Computed values

## polar orthorhombic (Pca21) Hf0.5Zr0.5O2 with Ge on 6.25% of the cation sites, (001) film at -3% biaxial strain, one quasi-random Hf15Zr15Ge2O64 cell, lowest unconstrained path found for polarization reversal in 32 formula units
r2SCAN+rVV10 results
V/N_cation at the transition state: 32.15 Å^3
calculated band gap (at the transition state): 4.41 eV